Computed values

| crystal | space group | system | theory | remark | result |
|---|---|---|---|---|---|
| Rh-on-Rh(111) thermal ALD with Rh[MeC(NMe)2](CO)2 and Al(CH3)3 half-cycles | - | doses: 10 Pa for 2 s then 100 Pa for 10 s, with 5 s purges, Me-amd: N,N'-dimethylacetamidinate | a mean-field microkinetic model on RPBE//rev-vdW-DF2 (worse than guessing on published processes) | this model missed its lab check; the model has no sink for the precursor's carbon, so any that stays limits growth; no growth of Rh, with solid RhAl favoured; that may be false, as this functional puts deposition too far uphill; the co-reactant alone keeps depositing its own metal | net Rh GPC at 400 °C 0.00 atoms/nm² |
| hydroxyl-covered monoclinic HfO2(-111) with OH densities of 2.3 nm⁻² (terminal) and 2.3 nm⁻² (bridging) | - | Hf atom (in Br3Hf; bonded to 3 Br, and to 3 O of the surface) of the adsorbed product of the step O-H* + HfBr4 → O-HfBr3* + HBr, coverage 0.76 per nm² | HSE06 ΔSCF on r2SCAN+rVV10 geometries | its lab check passed, but had no case like this; the product may have lower forms; less sure for a transition metal in a compound | Hf 4f7/2 binding energy shift relative to the substrate peak 0.55 eV |
| gas-phase electron-impact dissociative ionization GaHCl2 + e⁻ → Cl⁺ + GaHCl + 2e⁻ | - | - | PBE0-D3(BJ)//ωB97X-D3(BJ) | not checked against measurements | thermochemical threshold at 0 K 17.25 eV |
| CN adsorbed on Si/Ti-terminated Ti5Si3(0001) | - | 1.44 nm² cell | rev-vdW-DF2 | not checked against measurements; the surface itself rearranges; at best metastable in rev-vdW-DF2; lies above a mixture of thinner and denser layers in rev-vdW-DF2 | average formation energy per adsorbate at a coverage of 10.4 nm⁻², relative to gas-phase CH4, NH3 and H2 2.10 eV |
| oxygen vacancy near the a-HfO2/a-In3GaZn2O8 interface | - | 6.4 Å into the amorphous In3GaZn2O8 from interface 1, at a site bonded to 1 Ga + 2 In + 1 Zn, Fermi level at the VBM of amorphous In3GaZn2O8, against O2 molecules | HSE06 | one site in one model; not checked against measurements | defect formation energy E_f for q = 0 3.45 eV |
| bare W(110) surface | - | reaction Ru(PhEt)(Et-chd) → C16H21Ru* + H* (by C-H scission; Ru(PhEt)(Et-chd) = (1-ethyl-1,4-cyclohexadiene)(ethylbenzene)ruthenium), 1.13 nm² cell | RPBE//r2SCAN+rVV10 | not checked against measurements | energy change of reaction from isolated reactants to adsorbed products -1.67 eV |
| reaction Zr(CH3)Cp2* → Zr(CH3)(Cp)* + (Cp)* on Si-terminated ZrSi2(021) (axes c < a < b) | - | - | rev-vdW-DF2 | this method missed its lab check; DFT didn't follow the whole path; further bonds break past the saddle | Ea from the adsorbed reactant 0.78 eV |
| amorphous multicomponent oxide with In, Ga and Zn cations in a mole ratio of 1:1:4 | - | Zn atom (neighbours O at 1.95, 1.96 and 1.99 Å; H at 1.67 Å; nearest metal Zn at 2.79 Å; 1.67 Å from the defect) at interstitial H (charge -1; as H on metal; nearest metals Zn at 1.7 Å, Zn at 1.8 Å, Zn at 2.2 Å, Zn at 2.7 Å and Zn at 2.9 Å) | r2SCAN ΔSCF | not checked against measurements; a learned potential made the glass; usually not the lowest form at this charge; without the cell's charged background, about 0.2 eV higher per unit of positive charge | Zn 2p core-level shift (CLS) from the mean Zn binding energy in the pristine film 0.14 eV |
| amorphous InGaZnO4 (a-InGaZnO4) | - | Zn atom (with a share of the trapped electrons; neighbours O at 1.91, 2.04 and 2.12 Å; nearest metal In at 2.48 Å; 2.24 Å from the defect) at interstitial H (charge -1; as a hydroxyl; nearest metals Zn at 2.2 Å, Zn at 2.4 Å, In at 2.8 Å, Ga at 2.9 Å and Zn at 3.1 Å) | r²SCAN | such values missed their lab check; a learned potential made the glass; metals trap two of the electrons, and in HSE06 such forms are almost never as stable as charge +1; includes a lasting rearrangement of the glass; the sign means little, as η is near 1 | ⁶⁷Zn quadrupolar coupling constant C_Q 22.9 MHz; quadrupolar asymmetry 1 |
| reaction HI* + O* → OH* + I* on Si-terminated MnP-type RhSi(011) (axes b < a < c) | - | - | harmonic transition-state theory on optB88-vdW//rev-vdW-DF2 | the same calculation in rev-vdW-DF2 missed its lab check on barriers; probably too high; no saddle, as the path falls straight to the products | common logarithm of the rate constant of the back reaction in s⁻¹ per site, at 300 °C and unit coverages -5.6 |
| wurtzite gallium mononitride | P6_3mc | P–F defect pair (P_N–F_N), in its lowest form at each charge | HSE06 | not checked against measurements | lowest diagonal component of the elastic dipole tensor in its principal axes, for charge state +2 and a Fermi level at the valence band edge (positive if it swells the crystal) 20.9 eV; intermediate principal value of the elastic dipole tensor (positive = expansive) for charge state +2, Fermi level at the VBM 27.7 eV; P_max(q = +2, EF = E_VBM), largest eigenvalue of the elastic dipole tensor (positive = expansion) 29.8 eV |
| OH-terminated α-quartz SiO2(0001) (geminal silanols, 9.7 OH/nm²) | - | etch step (*O)2SiF2 + H2(g) → (*O)SiHF2 + *OH (H2 breaking the Si-O back bond), 1.44 nm² cell | r2SCAN+rVV10 | - | vacuum-referenced highest occupied eigenvalue of the slab prior to the step -8.17 eV; pre-reaction lowest unoccupied energy level of the slab with respect to vacuum -1.95 eV; change in outward dipole moment per cell from the initial surface to the transition state 0.05 e Å |